First-principles data

Compound  Space group  System  Functional  Remark  Substitution energy [eV]
Ge3Si3N8  P-6  S substituting for N (next to 1 Ge and 2 Si), 1 in 24  r2SCAN  -  4.6
B2 NiGa  Pm-3m  Mn substitutional on Ni, 1 out of 16  r2SCAN  doubtful  0.7
IrSi  P213  Ni substituting for Ir, 1 in 16  MACE-MPA-0+D3(BJ) (machine-learned potential)  -  0.4
cubic BaSnO3  Pm-3m  La substituting for Ba, 1 in 8  PBEsol  doubtful  -0.8
Cd3Hg3STe5  Cm  Cu substitutional on Hg (site 1 of 3), 1 out of 9  r2SCAN  doubtful: it includes the strain energy of another functional's geometry  0.5
Li2HfMoO6  R3  W substitutional on Mo, 1 out of 4  PBEsol  -  -1.0
CdCl2  -  Br substitutional on Cl in a sheet, 1 out of 24  PBEsol  -  0.2
HInO2  Pmn21  P substituting for O (4-fold site), 1 in 16  r2SCAN  -  6.1
pyrite-type SnO2  Pa-3  In substituting for Sn, 1 in 8  PBE  doubtful  1.8
PdNiSi2  P2_1/m  Pt substitutional on Pd, 1 out of 8  PET-OMAD-S (machine-learned potential)  -  -0.3
NbMoS3Se  P3m1  Br substitutional on Se, 1 out of 4  PBE+D3(BJ)  -  -0.8
Mg2GaAl3O8  R-3m  Co substitutional on Al, 1 out of 6  r2SCAN+rVV10  -  5.0